{"formula": "cubic ZrTi2PbO6", "sg": "Fm-3m, #225", "case": "under an applied pressure of 8 GPa", "xc": "DFT (r2SCAN)", "unit-cell edge length a [angstrom]": 7.691, "D_calc [g/cm³]": 7.157, "avg. NN distance rNN [angstrom]": 2.082, "mean Zr-site bond distance (CN = 12) [angstrom]": 2.719}
{"formula": "orthorhombic HfGeSeTe3", "sg": "Cmc21, #36", "xc": "r2SCAN+D3(BJ)", "unit-cell edge length a [angstrom]": 3.930, "lattice constant b [angstrom]": 16.79, "c-axis lattice parameter [angstrom]": 10.46, "D_calc [g/cm³]": 6.862, "avg. NN distance rNN [angstrom]": 2.642, "shortest bond length from Hf to its first coordination sphere [angstrom]": 2.742}